compound	symmetry	system	theory	remark	result
an adlayer of NH3 on Si-terminated hexagonal MoSi2(10-11)	-	1.07 nm² cell	r2SCAN+rVV10//rev-vdW-DF2	not checked against measurements; at best metastable in rev-vdW-DF2	average adsorption energy per adsorbate at a coverage of 3.7 nm⁻² (negative if bound) -0.60 eV
amorphous oxide of Ga and Zn in the atomic ratio 2:1	-	O atom (bonded to 3 Ga; 3.79 Å from the defect) at interstitial H (charge -1; as a hydroxyl; nearest metals Ga at 2.5 Å, Ga at 2.5 Å, Zn at 2.6 Å, Zn at 2.7 Å and Ga at 3.1 Å)	HSE06 on r2SCAN geometries	such values missed their lab check; a learned potential made the glass; metals trap two of the electrons, and in HSE06 such forms are almost never as stable as charge +1; includes a lasting rearrangement of the glass	¹⁷O NMR quadrupolar coupling parameter C_Q 5.75 MHz
wurtzite-type ZnO with magnesium substituted on 58.3% of the cation sites	-	zero stress, single Mg28Zn20O48 SQS, homogeneous polarization switching via the nonpolar h-BN-like phase	r2SCAN+rVV10	-	volume per cation site (TS) 22.80 Å³; saddle-point c/a ratio 1.387; theoretical bandgap (at the transition state) 2.7 eV
the reaction CHCHCHCHCH* → CHCHCCHCH* + H* on Ni-terminated δ-Ni2Si(100) (axes b < a < c)	-	-	harmonic transition-state theory on r2SCAN+rVV10//rev-vdW-DF2	the same calculation in rev-vdW-DF2 missed its lab check on barriers	log10 of the forward rate constant in s⁻¹ at 200 °C 6.9; log10 of the forward rate constant in s⁻¹ at 300 °C 8.0; log10 of the forward rate constant in s⁻¹ at 400 °C 8.8; log₁₀(k_−1/s⁻¹), reverse step, per site with θ = 1 for each reacting adsorbate, T = 300 °C 4.8
CH2NH* → CHNH* + H* on the Al-terminated θ-CuAl2(001) surface	-	-	optB88-vdW//rev-vdW-DF2	not checked against measurements	reaction energy with each species adsorbed separately 0.82 eV
zinc-blende indium phosphide	F-43m	N_P-V_In associate, ground-state configuration in each charge state	HSE06 hybrid DFT	-	relaxation volume (charge state -2, electron reservoir at the VBM) -27.6 Å³; V_rel (q = -2, EF = CBM) -56.0 Å³; minimum dE_f/dε over defect orientations for biaxial tensile strain in the (001) plane, q = -2, EF at the VBM 98 meV/%; upper bound over defect orientations of the formation energy change per unit tensile biaxial strain in the (001) plane, charge -2, Fermi level at VBM 118 meV/%; lowest slope of formation energy vs. tensile strain among defect orientations, uniaxial stress along [110], charge -2, Fermi level at the valence band maximum 26 meV/%; upper limit over orientations of the formation energy vs. tensile strain slope, uniaxial stress along [110], charge -2, Fermi energy at the valence band edge 90 meV/%
an O vacancy holding one H in amorphous In-Ga oxide (In:Ga = 1:5)	-	charge 0, with H bonded to Ga at 1.58 Å, and 2.60 Å from the nearest O	r2SCAN meta-GGA	a learned potential made the glass	q_Bader(H) -0.41 e
a-Si3N4 with 4.3 NH2/nm² and 4.3 NH/nm²	-	reaction N-H* + Hf(NMe2)4 → N-Hf(NMe2)3* + HNMe2 (Hf(NMe2)4 = tetrakis(dimethylamido)hafnium), 1.16 nm² supercell	r2SCAN+rVV10	not checked against measurements; includes a surface proton's move; its edge-sharing tetrahedra may be unusually reactive; one patch of a glass that a learned potential made; the slab has a lower form	ΔE_rxn (separated reactants → adsorbed products) -0.98 eV; ΔE_rxn (separated reactants → separated products) -0.33 eV; overall energy change from isolated reactants to isolated products (with annealing of the surface) -1.11 eV; energy required to desorb the gaseous product 0.65 eV
PO → P + O (gas phase)	-	-	ωB97M-V//ωB97X-D3(BJ)	not checked against measurements	BDE at 0 K 6.23 eV
rutile tin dioxide	P4_2/mnm	point defect N_i	r2SCAN meta-GGA	-	dNN(N–O) at q = +3 1.29 angstrom; dNN(N–O) at q = +2 1.35 angstrom; dNN(N–O) at q = +1 1.23 angstrom; dNN(N–O) at q = 0 1.33 angstrom
diamond cubic Si	Fd-3m	Cd on Si's site, charge -1, spin 1/2, about Cs symmetry, nucleus: Si with 4 Si at 2.34 to 2.36 Å, 6.12 Å from the atom with the most spin	PBEsol on HSE06 geometries	sensitive to the k-mesh	atomic spin population (Voronoi partitioning) 0.019 electrons
Ge–Ge bond scission by OH⁻ in water for the germanium model cluster Ge(GeH3)3–GeH3	-	extra explicit H2O: 3, etchant: 1 mol/L, pathway: direct, no adduct	ωB97M-V/C-PCM//B3LYP-D4	this method missed its lab check; the change with temperature is unreliable; ωB97M-V's barriers for Ge and SiGe are far above those from measured etch rates	decadic logarithm of the Eyring–Polanyi rate per bond in s⁻¹ at 80 °C with etchant at 1 mol dm⁻³ -5.7
AlH2Cl(a) → AlH2(a) + Cl(a) on the W(110) facet	-	-	harmonic transition-state theory on rev-vdW-DF2	this method missed its lab check on barriers; the barrier may be far too high, as the path may not begin at the reactant's lowest pose	log10 of the forward rate constant in s⁻¹ at 200 °C 5.8; log10 of the forward rate constant in s⁻¹ at 300 °C 7.0; log10 of the forward rate constant in s⁻¹ at 400 °C 7.8; log₁₀(k_−1/s⁻¹), reverse step, per site with θ = 1 for each reacting adsorbate, T = 300 °C 7.4; log10 of the reaction probability per incident gas molecule at 300 °C 0.0
monoclinic zirconia	-	point defect Re_Zr, spin-polarized, total moment 2 μB at charge state +1 and 3 μB at charge state 0	HSE06 hybrid DFT	a lower electronic state was found; the host also self-traps holes; such energies were too low in their lab check	vertical photoluminescence energy for hole capture at charge 0 1.57 eV; Franck-Condon photoionization energy for hole release from charge +1 4.62 eV
α-quartz silica	P3_221	point defect As_Si, charge +1, atom: Si with 4 O at 1.60 to 1.68 Å, 3.1 Å from the defect	HSE06 ΔSCF on r2SCAN geometries	such values missed their lab check; the frozen core may make Si's shifts 10 to 20% too large	EB(Si 2p) − EB(Si 2p, perfect crystal) 1.21 eV
S_O point defect in suspended monolayer SnO	-	-	HSE06 hybrid DFT	not checked against measurements	formation energy when neutral (from α-S and O2 gas) 2.27 eV
wurtzite GaN	P63mc	Ga on N's site, charge +3, spin 1/2, about Cs symmetry, nucleus: Ga with 3 N at 1.88 to 1.93 Å and 1 Ga at 2.38 Å, 2.38 Å from the atom with the most spin	HSE06 hybrid DFT	this charge is never the stable one	⁶⁹Ga quadrupole coupling constant 53.4 MHz; quadrupole asymmetry parameter 0.26; atomic spin population (Voronoi partitioning) 0.111 electrons; local s-channel spin population (PAW-sphere projection) 0.007 electrons; p-projected spin magnetization within the atom's PAW sphere 0.060 electrons; d contribution to the site's PAW-sphere spin magnetisation 0.018 electrons
C	Fd-3m	interstitial B, in the growth that favours it most, with chemical potentials relative to the elements of -0.19 eV for B	r2SCAN with HSE06 band edges	a lower state may be missing; not checked against measurements	formation energy at the VBM for charge state +1 9.65 eV
homogeneous gas-phase protolytic reaction between MoO2Cl2 and HCOOH producing MoO2(HCOO)Cl and HCl	-	-	ωB97X-D3(BJ)	-	length of the reacting Mo–Cl bond in the first reactant 2.24 angstrom; MBO(Mo–Cl) for the reacting bond in the first reactant 1.00; Hirshfeld partial charge on the Mo atom of the first reactant 0.89 e; reacting H-O bond distance in reactant 2 0.97 angstrom; Mayer bond order (MBO) of the reactive H–O bond in the second reactant 0.95
bare RuAl(110)	-	Cl atom (bonded to Mo) of intact adsorbed MoCl5, coverage 1.00 per nm²	r2SCAN ΔSCF on r2SCAN+rVV10 geometries	not checked against measurements; at best metastable, as a reacted form is lower; a charge-transfer final state, so the main line may lie higher	Cl 2p3/2 BE shift (after adding the work function of the surface without adsorbates, reference: Cl attached to H in HCl vapor) -5.69 eV; final-state contribution to the Cl 2p3/2 core-level shift relative to Cl bonded to H in gas-phase HCl, with the work function of the adsorbate-free surface added -4.03 eV
SiCl2 adsorption complex on clean Mo(110)	-	undissociated, 0.89 molecules/nm²	r2SCAN+rVV10	at best metastable, as a reacted form is lower in r2SCAN+rVV10	Bader net charge on the adsorbed molecule or its fragments -0.73 e; adsorption-induced work function change -0.10 eV
monoclinic hafnium oxide	P2_1/c	F_O-F_O associate, charge -2, on the O site with 3 Hf at 2.04 to 2.14 Å, atom: F with 4 Hf at 2.25 to 2.67 Å, 1 F at 2.29 Å and 5 O at 2.49 to 2.71 Å, part of the defect	PBEsol ΔSCF on r2SCAN geometries	such values missed their lab check, which had only other elements	F 1s binding energy minus that of fluorine substituting for oxygen in charge state +1 -1.57 eV
gaseous Si(NSi2H6)	-	name: (disilylamido)silicon	ωB97M-V//ωB97X-D3(BJ)	-	proportion of Si 3p character in the vertically ionised molecular orbital 92 %; rms radius of the orbital vacated by ionization without geometry relaxation 1.8 angstrom
0.25 ML O(fcc)/Ir(111)-(2×2)	-	Si atom (bonded to N and 3 C; one of 2 alike) of intact adsorbed SiMe3(NHSiMe3), adsorbate coverage of 0.98 per nm²	RPBE ΔSCF on r2SCAN+rVV10 geometries	its lab check passed, but had no case like this	Si 2p3/2 core-level binding energy (CLBE, Fermi-level reference, aligned to one measured peak) 99.84 eV
Re at the Σ7 (21-30)[0001] symmetric tilt grain boundary in hcp Ru	-	substituting for Ru 0.6 Å from the boundary plane, one solute atom per 0.61 nm²	r2SCAN meta-GGA	this method missed its lab check	segregation energy relative to a substitutional site in bulk Ru (negative = favorable segregation) -0.06 eV
cubic boron nitride	-	point defect H_i, charge 0, spin 1/2, about C3v symmetry, nucleus: B with 4 N at 1.52 to 1.57 Å, 3.04 Å from the atom with the most spin, mean of 3 alike	DD-PBE0 on HSE06 geometries	-	a_iso(¹¹B) -4.03 MHz; b(¹¹B) (A∥ = a + 2b) 1.05 MHz; ¹¹B quadrupolar coupling constant CQ 0.25 MHz; atomic spin population (Voronoi partitioning) 0.001 electrons
substitutional Cl at the O site in a-InGaZnO with In:Ga:Zn = 4:1:1	-	on a threefold O site with In neighbors at 2.11, 2.11 and 2.11 Å in the pristine host, Fermi energy at the conduction band edge, with respect to ½Cl2 and ½O2	r2SCAN meta-GGA	a learned potential made the glass; not checked against measurements; one site in one model; may include the glass's own relaxation	defect formation energy, q = +1 1.66 eV
gas-phase reaction SiF3(NHMe) → SiHF3 + HN=CH2	-	-	ωB97M-V//PBE0-D3(BJ)	not checked against measurements	ΔH‡ (298 K), one step 338.5 kJ mol⁻¹; single-step barrier height in Gibbs free energy at 298 K and 1 bar 343 kJ mol⁻¹; single-step barrier height in Gibbs free energy at 500 K and 1 bar 346 kJ mol⁻¹; single-step barrier height in Gibbs free energy at 700 K and 1 bar 348 kJ mol⁻¹
otherwise uncovered silicon (001) surface with 2×1 periodicity	-	reaction SiH2* → SiH* + H* (decomposition of an adsorbed fragment; the group's H moves to a surface Si atom that is bonded to its site) bridging neighbouring atoms of two dimers in one row (Ge and Ge), 2.36 nm² surface cell	r2SCAN+rVV10	-	ΔE_ZPE of activation -0.09 eV
gaseous SnMe2(SiH3)⁺	-	singlet, cation of: dimethyl(silyl)tin	ωB97X-D3(BJ)	-	center-to-ligand Sn-C separation 2.102 angstrom; interatomic distance d(Sn-Si) 2.554 angstrom; angle C-Sn-C 114 deg; smallest C–Sn–Si bond angle 123 deg; maximum C-Sn-Si angle 124 deg
rock salt Al0.75Sc0.25N with Zn on 18.8% of the cation sites and compensating vacancies on 6.25% of the N sites	-	stress-free, one quasi-random Al27Sc12Zn9N45 cell	HSE06 on r2SCAN+rVV10 geometries	not checked against measurements	valence band offset relative to the wurtzite phase (anion-aligned) 0.87 eV; conduction-band offset relative to the wurtzite phase, aligned at the anions 0.63 eV
interstitial H at the Σ11 (113)[1-10] symmetric tilt grain boundary in fluorite CoSi2	-	boundary loaded with 1.07 solute atoms per nm²	RPBE	not checked against measurements	most-stable-site segregation energy, bulk CoSi2 same-site reference, negative when bound -0.48 eV